Computed values

Ga2S2Te (space group I4_1md) | the study of doping limits (r2SCAN+rVV10, against HSE06's band edges) | n-type doping limit below the conduction band minimum: 0.41 eV | lowest Fermi level attainable by p-type doping, referenced to the VBM: 0.09 eV
A15 Mo3Sn (space group Pm-3n) | DFT (PBEsol) | bulk modulus K: 236 GPa
Ni21P6Sn2 (space group Fm-3m) | r2SCAN meta-GGA | crystal density: 8.25 g/cm³ | energy relative to competing phases: 6 meV atom⁻¹ | cohesive energy per atom: 4.70 eV per atom | density of states at the Fermi level: 0.23 per eV per atom [experiment: density = 7.996 g/cm³ (C6Cr23 type, single crystal, X-ray density)]
O6PbTi2 (space group C2/m) | the study of doping limits (r2SCAN, against HSE06's band edges) | n-type doping limit below the conduction band minimum: -0.50 eV | lowest Fermi level attainable by p-type doping, referenced to the VBM: 1.30 eV
AsCu3Te4 (space group P-43m) | r2SCAN meta-GGA | bulk modulus K: 57 GPa
A15 Nb3Os | DFT (PBEsol) | crystal density: 11.67 g/cm³ | energy relative to competing phases: -45 meV atom⁻¹ | density of states at the Fermi level: 0.70 per eV per atom [experiment: density = 11.59 g/cm³]
Ag17AsPt9 (space group R3m) | DFT (PBEsol) | crystal density: 14.09 g/cm³ | energy relative to competing phases: 37 meV atom⁻¹ | density of states at the Fermi level: 0.44 per eV per atom
BaS4Y2 (space group Pnma) | an optimally tuned hybrid (PBE-based) | tuned fraction of short-range exact exchange: 33.3 % | second central moment of the Wannier function used in the tuning procedure: 2.50 Å²
1T-Te2Zr | r2SCAN+rVV10 | exfoliation energy per unit area: 21.3 meV/Å^2
AuGdTe2 (space group P3m1) | r2SCAN+rVV10 | total magnetic moment per atom: 0.00 Bohr magnetons per atom
TlMn4S8 (space group R-3m) | r2SCAN meta-GGA | bulk modulus K: 25 GPa
Au3Ca2La (space group Cmmm), (010) surface | r2SCAN meta-GGA | adsorption energy of the undissociated NH3 molecule with the r²SCAN meta-GGA: -0.78 eV